First-principles data

Crystal; Symmetry; System; Theory; Remark; Result
Hf2N2O; I4/mmm; As replacing O, substitution level 1/5; DFT-r2SCAN; -; "net spin moment of the cell 1 μB; largest spin moment on one atom 0.355 μB"
PtAu5Cu6; Immm; -; PET-OMat-S (machine-learned potential); without LO-TO splitting; highest zone-center phonon frequency 196 cm-1
LaMn2GeSi; I4mm; Cr replacing Mn, substitution level 1/10; DFT-PBEsol; -; "density of states within about 0.4 eV of the Fermi level 0.743 states/eV per atom; spin polarisation near the Fermi level -18.01 %; net spin moment of the cell 17.36 μB; largest spin moment on one atom 1.916 μB"
ZrTi2MoN2; P2/m; neutral H interstitial, 24-atom cell, from the pure elements; MACE-MPA-0 (machine-learned potential); -; formation energy -0.38 eV
Ti6CoCu; I4/mmm; -; DFT-r2SCAN; -; volume 15.2 Å³/atom
NbSeTe; R3m; -; r2SCAN+SOC; doubtful: it includes the strain energy of another functional's geometry; formation energy -0.75 eV/atom
FePd3Cu; Cmcm; (010)-oriented surface, 8.9 Å thick film; DFT-PBEsol; -; net magnetic moment 0.85 μB/atom
CdZnSeTe; Pmn21; Ga replacing Zn, substitution level 1/8; DFT (LDA); -; calculated gap between filled and empty levels 0.000 eV
Ba2Ru7O18; P-1; Mn replacing Ru (site 3 of 4), substitution level 1/7; DFT-r2SCAN; doubtful: the average over energy may be far from the value at the Fermi level itself, and can even change the other way; density of states within about 0.4 eV of the Fermi level 0.302 states/eV per atom
Mg9LaSc2; C2/m; -; DFT-r2SCAN; -; density of states within about 0.4 eV of the Fermi level 0.830 states/eV per atom
Ge3SeTe2; P3m1; (11-20)-oriented surface, 8.2 Å thick film; DFT-HSE06; -; electron affinity 3.94 eV
orthorhombic AgCNS; Pnnm; Ti replacing Ag, substitution level 1/8; DFT-HSE06; -; "calculated gap between filled and empty levels 1.546 eV; net spin moment of the cell 1 μB; largest spin moment on one atom 1.115 μB"
SnGe2SSe2; P1; -; ωB97X; doubtful; "calculated widest gap near the Fermi level 3.921 eV; calculated gap between filled and empty levels 3.921 eV"
In2Al3As4Sb; Imm2; -; PET-OMat-S+D3(BJ) (machine-learned potential); -; "shear modulus (Hill average) 30.65 GPa; Young's modulus (Hill average) 78.71 GPa; highest zone-centre vibration of the computed cell 356.9 cm⁻¹; Poisson's ratio (Hill average) 0.284; Vickers hardness (empirical estimate) 4.628 GPa; longitudinal speed of sound in a polycrystal 4.677 km/s"
FeSb2O6; P42/mnm; (100)-oriented surface, 9.4 Å thick film; DFT (LDA); doubtful: it includes the strain energy of another functional's geometry; surface energy 1.30 J/m2
TiNi4Au; F-43m; neutral Ti vacancy, 24-atom cell, from the pure elements; MACE-MPA-0 (machine-learned potential); -; formation energy 3.89 eV
ScTiIrNi; F-43m; neutral Ti on the Ir site, 32-atom supercell, elemental reference states; r2SCAN+rVV10; -; formation energy 2.51 eV
Hf3Ir2CuAl3; P31m; Pt replacing Ir, substitution level 1/6; DFT-r2SCAN; -; substitution energy -0.22 eV
Pb3Sn2SeTe4; Imm2; (100)-oriented surface, 8.9 Å thick film; DFT-r2SCAN; -; surface energy 0.24 J/m2
Au5Ag4Ge; P4/mmm; (101)-oriented surface, 11.4 Å thick film; r2SCAN+SOC; -; density of states within about 0.2 eV of the Fermi level 0.314 states/eV per atom
VSiSb; P4/nmm; (100)-oriented surface, 3.5 Å thick film; DFT (LDA); doubtful: the run may have ended in a false, metastable or unconverged electronic or spin state; net magnetic moment 0.00 μB/atom
Fe3Al; Fm-3m; Ag replacing Fe (next to 8 Fe), substitution level 1/24; TASK; doubtful; net spin moment of the cell 60.97 μB
InAlGa2As2P2; Pm; -; DFT-HSE06; -; calculated band gap 1.79 eV
wolframite-type InNbO4; -; La replacing Nb, substitution level 1/4; DFT-PBEsol; -; "calculated widest gap near the Fermi level 2.972 eV; calculated gap between filled and empty levels 0.000 eV"